| Compound | Space group | Theory | Remark | Average volume per atom [Å^3/atom] |
|---|---|---|---|---|
| Sr-Ca-Mg compound Sr2Ca2Mg | I4/mmm | MACE-MPA-0 (machine-learned potential) | - | 42.8 |
| Ga4AuAgCu2O8 | C2/m | hybrid DFT (HSE06) | - | 11.5 |
| Cu-Zn compound Cu4Zn5 | I4/mmm | SevenNet-l3i5 (machine-learned potential) | doubtful: it relaxed to a cell whose proportions differ from the given one's by over 8% | 13.2 |
| Zr3Ti5Si4 | Pm | PET-OMat-S (machine-learned potential) | - | 17.2 |
| rubidium copper gold chloride (Rb2CuAuCl6) | I4/mmm | DFT-PBEsol | - | 25.8 |
| RuLaSbO6 | P312 | hybrid DFT (HSE06) | - | 13.7 |
| MnNi4Ge | C2/m | DFT (r2SCAN) | - | 11.4 |
| Ir-Zn-Al compound Ir5ZnAl4 | P4/mmm | DFT (r2SCAN) | - | 13.4 |